Al3InN3P (#156) by r2SCAN+SOC -> density of states within about 0.4 eV of the Fermi level 0.062 states/eV per atom
Ir7Mn (#139) by r2SCAN+rVV10 -> density of states within about 0.4 eV of the Fermi level 0.890 states/eV per atom, largest spin moment on one atom 3.702 μB
S3Sn2Te (#12), isolated sheet, 1 layer by HSE06+D3 -> computed band gap 1.3 eV
(11-20)-oriented BaBr6Ca2 surface (#162), 14.7 Å film by HSEsol -> electron affinity 2.4 eV
PtSbSe (P213) by GGA-PBEsol -> volume 21 Å³/atom
MgP2Pd5Sr (#123), arsenic-on-phosphorus substitution (AsP), 1 in 8 by AM05 (remark: doubtful: it includes the strain energy of another functional's geometry) -> substitution energy 0.6 eV
(111)-oriented BRh6Sc2 surface (#225), 9.1 Å film by r2SCAN+SOC -> density of states within about 0.2 eV of the Fermi level 0.891 states/eV per atom
CrRu5Si4 (P4/mmm), (101) surface, 8.5 Å film by r²SCAN (remark: not the ground state; doubtful) -> work function 4.3 eV
Mg2PbSiP4 (I-4) by r²SCAN -> bulk modulus 66 GPa
CN5Nb2Ti4 (#12), oxygen-on-nitrogen substitution (ON) (site 3 of 3), 1 in 15 by PBEsol+DMFT -> largest lasting moment of a d shell in the paramagnet 0.107 μB, largest instantaneous moment of a d shell 1.617 μB
(11-20)-oriented F6KOs surface (#148), 3.8 Å film by vdW-DF-C09 -> ionization potential 6.9 eV
(10-11)-oriented Rh2Sn4Zn surface (#166), 11.1 Å film by r2SCAN+D3(BJ)-ATM (remark: doubtful) -> density of states within about 0.2 eV of the Fermi level 0.507 states/eV per atom